DFT results

HISS predicts that near-interfacial V_O defect containing 2 added F atoms, a-Al₂O₃ on a-InGaZn₄O₇ (5.2 Å deep in a-Al₂O₃, measured from interface 1) (remark: one site in one model; a nearby site is lower; a lower state of another sort isn't counted; includes a wider rearrangement of the stack; a lower structure may be missing; not checked against measurements) has a passivation reaction energy referenced to F₂ molecules, with the Fermi level at mid-gap of amorphous InGaZn₄O₇ (negative = exothermic) of -5.05 eV and a passivation reaction energy using 2 HF as the source and giving off H₂ (negative for exothermic), with EF at mid-gap of amorphous InGaZn₄O₇ of 1.03 eV.
HISS predicts that Sn on Ga's site with added F near the interface of amorphous SiO2 on amorphous InGaZnO4 (model 2) (2.5 Å into the amorphous InGaZnO4 from interface 1) (remark: one site in one model; includes a wider rearrangement of the stack; not checked against measurements) has a passivation reaction energy referenced to F₂ molecules, with the Fermi level at mid-gap of amorphous InGaZnO₄ (negative = exothermic) of -1.74 eV and a passivation energy relative to HF less 1/2 H₂, EF at midgap of amorphous InGaZnO₄ (negative if exothermic) of 1.30 eV.